Calculated properties

(0001) C5N2Ti6 surface (P-3m1)
functional: r2SCAN+rVV10
workfunction: 7.82 eV

(10-12) OSb3Zr5 surface (P63/mcm)
functional: r²SCAN
workfunction: 3.63 eV

(0001) TaTe2 surface (P-62c)
functional: r2SCAN+rVV10
workfunction: 5.10 eV

(11-22) C14 Al2Hf surface (P63/mmc)
functional: GGA-PBEsol
workfunction: 4.15 eV

(10-11) BCuPt2 surface (P63/mmc)
functional: r²SCAN
workfunction: 5.21 eV

(331) Al2CoNi surface (Fm-3m)
functional: r²SCAN
workfunction: 4.75 eV

(101) B3Re4V surface (I4/mcm)
functional: r²SCAN
workfunction: 4.82 eV

OsGaAl (Fdd2), (010) surface
functional: r²SCAN
workfunction: 4.72 eV

BiRh3Te2 (Cmcm), (310) surface
functional: r2SCAN+rVV10
workfunction: 4.57 eV

(0001) Bi2P3Ta4 surface (P63/mmc)
functional: r2SCAN+D4
workfunction: 3.85 eV

(100) BaCuGe surface (P213)
functional: r2SCAN+rVV10
workfunction: 2.97 eV

(0001) AcB4C2Th surface (R-3m)
functional: r²SCAN
workfunction: 2.60 eV

HfZn (Cmcm), (100) surface
functional: GGA-PBEsol
workfunction: 3.55 eV

(100) AlGe2Pt4Si surface (P21)
functional: r²SCAN
workfunction: 4.92 eV

(21-2) Au4HfPd2Zr surface (P2/c)
functional: r²SCAN
workfunction: 4.56 eV

(132) HfN3Re surface (Cmcm)
functional: r²SCAN
workfunction: 4.16 eV